DFT results

Crystal & Space group & observed & Functional & Theoretical band-gap energy [eV] \\
\hline
TiV2Te3 & P6322 & - & r2SCAN+D4 & 0.00 \\
LaAuO2 & R-3m & - & HSE & 3.76 \\
K3Ir6Ge5Si & No. 44 & - & r²SCAN & 0.00 \\
TiV2MoO10 & No. 4 & - & r2SCANh & 3.07 \\
Ba2Sr2Be2(CN2)3N2 & No. 127 & - & HSE & 3.42 \\
ZrGeO3 & No. 148 & - & r²SCAN & 2.27 \\
PbMgIn4Te4I4 & P3m1 & - & r2SCAN+rVV10 & 1.21 \\
Zn(N3)2 & No. 5 & - & HSE & 4.86 \\
Y7As3Se6 & R-3 & - & HSE & 0.98 \\
MnHg8P14S & No. 8 & - & r2SCAN+rVV10 & 0.00 \\
Li3Eu3Te2O12 garnet & - & - & HSE & 3.51 \\
rock-salt YN & - & band gap 1.5 eV & HSE & 1.10 \\